Calculated properties

At the PBE0-D3(BJ)//ωB97X-D3(BJ) level, the gas-phase reaction HfCpCl3 + SiF(OH)(OSiH3)2 → Hf(OSiF(OSiH3)2)CpCl2 + HCl (second reactant: a molecular model of a silanol beside a fluoride; surface modeled: silica) (remark: not checked against measurements) shows an enthalpy of reaction at 298 K of -4.4 kJ mol⁻¹.

At the ωB97M-V//PBE0-D3(BJ) level, the gas-phase reaction AlH2(acac) → AlH(acac) + H (acac: acetylacetonate) (remark: not checked against measurements) shows a reaction enthalpy at 298 K of 344.6 kJ mol⁻¹.

At the r²SCAN-D4//ωB97X-D3(BJ) level, the gas-phase reaction Mo(CO)5 + cyclo[NHSiH2NHSiH2] → MoH(cyclo[NSiH2NHSiH2])(CO)5 (second reactant: a molecular model of a silazane ring of two Si; surface modeled: silicon nitride) (remark: not checked against measurements; a structure keeps a stray imaginary mode) shows an enthalpy of reaction at 298 K of 28.7 kJ mol⁻¹.

At the r²SCAN-D4//PBE0-D3(BJ) level, the gas-phase reaction AlBr3 + HF → AlFBr2 + HBr shows a reaction enthalpy at 298 K of -25.7 kJ mol⁻¹.